Simulation summary

Crystal, Space group, Theory, Volume [Å³ per atom]
trigonal CdScRbF₆, "P312, trigonal", HSE06, 19.2
rhombohedral PbSn₂Pt₃, "R32, rhombohedral", HSE12, 20.7
bulk Janus 3R-MoSSe, -, rev-vdW-DF2, 19.1
trigonal GaSb₃N₃As, "P3m1, trigonal", HSE06, 20.7